First-principles data

Q: What does r²SCAN molecular dynamics give for the recoil ejection of InF from the surface of F-modified a-InGaZnO4 (O → 2 F, 0.9 per nm²), initially bare (kick along the outward normal to the group InF as a whole with ligands that it shared with its neighbours, which has 3 In-O and 1 F-Ga bonds to the surface and whose In lies 1.10 Å below the highest atom, 1.16 nm² cell at 0 K, one trajectory after a recoil of 13.1 eV) (remark: a learned potential made the glass)?
A: The vertical displacement of InF at 13.51 fs is 0.570 Å, the vertical displacement of InF at 24.61 fs is 1.01 Å, the vertical displacement of InF at 39.52 fs is 1.53 Å, the vertical displacement of InF at 55.83 fs is 2.01 Å, the vertical displacement of InF at 78.43 fs is 2.56 Å and the vertical displacement of InF at 102.43 fs is 3.05 Å.